[DFT (PBEsol)] MnIr3 (P-6m2), (11-20) surface, 6.7 Å film (remark: doubtful): surface energy = 3.40 J/m2
[DFT (PBEsol)] hexagonal Mg3CuAl3Ge2 (No. 189), (10-10) surface plane, thickness t = 17.4 Å: surface energy = 0.88 J/m2